DFT results

Mo (space group Im-3m), ordered alloy with Y on 1 of 16 Mo sites, neutral Mo15Y cell of symmetry Pm-3m, in tension along [100], other stresses relaxed
functional: r2SCAN
separation of the neighboring molybdenum atoms pulled apart most under tensile loading to 0% strain: 3.250 Å
separation of the neighboring molybdenum atoms pulled apart most under tensile loading to 1% strain: 3.287 Å
separation of the neighboring molybdenum atoms pulled apart most under tensile loading to 2.5% strain: 3.343 Å
separation of the neighboring molybdenum atoms pulled apart most under tensile loading to 5% strain: 3.441 Å
separation of the neighboring molybdenum atoms pulled apart most under tensile loading to 7.5% strain: 3.545 Å
separation of the neighboring molybdenum atoms pulled apart most under tensile loading to 10% strain: 3.655 Å